Calculated properties

Crystal & Symmetry & System & Method & Result \\
\hline
Ti$_x$Hf$_{1-x}$Si (x = 0.75) & Pnma & substitutionally disordered alloy & r²SCAN & average nearest-neighbor distance d(Ti–Si) 2.64 Å; average nearest-neighbor distance d(Hf–Si) 2.69 Å \\
LaV$_x$Sc$_{1-x}$O$_3$ (x = 0.25) & Pnma & substitutionally disordered alloy & r2SCAN+U & average nearest-neighbor distance d(V–O) 2.04 Å; average nearest-neighbor distance d(Sc–O) 2.10 Å \\
Pb$_x$Sr$_{1-x}$S (x = 0.745) & Fm-3m & substitutionally disordered alloy & r2SCAN+rVV10 & average nearest-neighbor distance d(Pb–S) 2.98 Å; average nearest-neighbor distance d(Sr–S) 2.98 Å \\
Ti3Al0.25Si0.75C2 & P63/mmc & random alloy & r²SCAN & average nearest-neighbor distance d(Ti–Al) 2.77 Å; average nearest-neighbor distance d(Ti–Si) 2.73 Å; average first-neighbour Al–Al interatomic distance 3.04 Å; average nearest-neighbor distance d(Al–Si) 3.02 Å; average first-neighbour Si–Si interatomic distance 3.11 Å \\
(Y$_x$Dy$_{1-x}$)$_2$O$_3$ (x = 0.75) & Ia-3 & substitutionally disordered alloy & r²SCAN & average nearest-neighbor distance d(Y–O) 2.28 Å; average nearest-neighbor distance d(Dy–O) 2.28 Å \\
W$_x$Cr$_{1-x}$Te$_2$ (x = 0.938) & P6$_3$/mmc & substitutionally disordered alloy & r2SCAN+rVV10 & average nearest-neighbor distance d(W–Te) 2.72 Å; average nearest-neighbor distance d(Cr–Te) 2.68 Å \\
SrMg$_2$Sb$_{1.476}$As$_{0.524}$ & P-3m1 & substitutionally disordered alloy & r2SCAN+rVV10 & average nearest-neighbor distance d(Mg–Sb) 2.86 Å; average nearest-neighbor distance d(Mg–As) 2.72 Å \\
Sc3InN0.75C0.25 & Pm-3m & random alloy & r²SCAN & average nearest-neighbor distance d(Sc–N) 2.23 Å; average nearest-neighbor distance d(Sc–C) 2.25 Å \\